Computed values

DFT (r2SCAN) run on Na2MoWIn4F12 [I4/mmm] (remark: doubtful: the cells may be in different spin or electronic states, so their differences needn't come from the stated change) finished: V/N = 16 A^3/atom
DFT-PBEsol run on Ta4GeSi [P4/mcc] finished: V/N = 16 A^3/atom